DFT results

When an O dangling bond (backed by one Si) with added H near the interface of amorphous SiO2 on monolayer MoS2 (0.8 Å from interface 2 on the amorphous SiO2 side) is calculated with r2SCAN+rVV10 (remark: one site in one model; a lower structure may be missing; the same calculation in HSE06 missed its lab check), the ΔE_rxn for passivation against H2 molecules at a mid-gap E_F of monolayer MoS2 (negative exothermic) is -2.35 eV. When Sn on Ga's site with added H near the interface of amorphous Al2O3 on amorphous InGaZnO4 (2.5 Å into the amorphous InGaZnO4 from interface 2) is calculated with r²SCAN (remark: one site in one model; not checked against measurements), the energy of reaction for passivation, atoms referenced to H2 molecules, Fermi energy at midgap of a-InGaZnO4 (negative = exothermic) is -1.25 eV. We ran HISS on a near-interface Ga dangling bond (three N neighbours) with an extra H, Si3N4 on polar-face GaN (depth 0.6 Å in the GaN, Ga-polar (0001) face against Si3N4, interface 1) (remark: one site in one model; a lower structure may be missing; not checked against measurements) and found that its reaction energy ΔE of passivation by atom exchange with H2 molecules, for a Fermi level in the middle of the GaN band gap (ΔE < 0 if exothermic) is -0.23 eV. We ran HSE06 on a regular Si-Si bond decorated with 2 H near the Si(001)/Si4O5N2 interface (0.1 Å from interface 2 on the amorphous Si4O5N2 side) (remark: one site in one model; a lower state of another sort isn't counted; not checked against measurements) and found that its ΔE_pass (molecular H2 reference, E_F at Si midgap, negative if exothermic) is 0.61 eV. When Ge on Ga's site with added H near the interface of SiO2 on the polar faces of GaN (depth 3.2 Å in the GaN, Ga-polar (0001) face against SiO2, interface 1) is calculated with HSE06 (remark: one site in one model; not checked against measurements), the reaction energy ΔE of passivation by atom exchange with H2 molecules, for a Fermi level in the middle of the GaN band gap (ΔE < 0 if exothermic) is 0.70 eV.